formula	space group	system	functional	ionisation energy [eV]
Bi2Se3	P21/m	(100) surface, 7.2 Å film	r2SCAN	5.9
InGaS2	C2/c	(100) facet, film thickness 11.7 Å	r2SCAN+SOC	5.1
RbHgBiBr6	P312	(11-20) facet, film thickness 11.0 Å	PBEsol	6.8
ThS2	Fm-3m	(311) facet, film thickness 11.9 Å	PBEsol	5.4